{"compound": "LiAsSe2", "space_group": "Cm, No. 8", "method": "PBEsol", "lattice constant a [Å]": 5.443, "lattice constant b [Å]": 5.363, "lattice constant c [Å]": 5.647, "density [g/cm³]": 4.840, "mean distance to the nearest neighbour [Å]": 2.469, "β of the conventional cell [°]": 93.22}
{"compound": "MoSe2", "system": "2D form, parallel-stacked bilayer, Se on top of Se", "method": "PBE+D3(BJ)", "electron affinity [eV]": 3.9}
{"compound": "GaSe", "system": "2D form", "method": "HSE06", "electron affinity [eV]": 3.4}
{"compound": "H2CaCdO2Cl2", "space_group": "P3m1, No. 156", "system": "(2,2) superlattice", "method": "PBE", "remark": "doubtful", "hole mass (harmonic mean over directions) [m_e]": 2.147}
{"compound": "wurtzite AlAs", "space_group": "P6_3mc, No. 186", "expt.": "AlAs (F-43m): electron mass = 0.34 m_e (300 K, density-of-states, per valley)", "method": "GLLB-SC", "remark": "doubtful", "mean electron mass [electron masses]": 0.32}
{"compound": "La2ScAlO6", "space_group": "P4/mmm", "system": "1 + 1 superlattice", "method": "PBE", "volume [Å³ per atom]": 12}
{"compound": "Pt2NiPdSi4", "space_group": "Pm, No. 6", "system": "(1,1) superlattice", "method": "rSCAN", "density of states within about 0.4 eV of the Fermi level [states/eV per atom]": 0.258}
{"compound": "PtO2", "system": "2D form", "method": "PBE+D3(BJ)", "lattice constant a [Å]": 3.139, "mean distance to the nearest neighbour [Å]": 2.047, "height between the outermost atoms [Å]": 1.904}
{"compound": "CsRbCa2Y2Te6", "space_group": "Amm2, No. 38", "system": "(1,1) superlattice", "method": "PBEsol", "remark": "doubtful: it includes the strain energy of another functional's geometry", "energy of formation [eV per atom]": -1.3}
{"compound": "InS", "system": "2D form", "method": "PBE+D3(BJ)", "electron affinity [eV]": 4.5}
{"compound": "SiSSe", "system": "2D form, bilayer, 180° twist, Se on top of Si", "method": "PET-OMAD-S+D3(BJ) (machine-learned potential)", "binding energy of the two layers [J/m²]": 0.520}
{"compound": "KCuCdS2", "space_group": "I-4m2, No. 119", "method": "MACE-MPA-0 (machine-learned potential)", "volume [Å³ per atom]": 23}
{"compound": "ordered Sn0.25Ge0.75", "space_group": "Pmn2_1, No. 31", "method": "rVV10", "density of states within about 0.4 eV of the Fermi level [states/eV per atom]": 0.107}
{"compound": "TiPdPtNiSi4", "space_group": "Pm, No. 6", "system": "(1,1) superlattice", "method": "WC", "remark": "doubtful: it includes the strain energy of another functional's geometry", "energy of formation [eV per atom]": -0.5}
{"compound": "CsVI3", "space_group": "P6_3/mmc, No. 194", "method": "PBEsol", "energy of formation [eV per atom]": -1.1}
{"compound": "TiSe2", "system": "2D form, double layer, interlayer rotation 180°, Se–Se eclipsed across the interface", "method": "WC", "theoretical smallest direct gap [eV]": 0.695}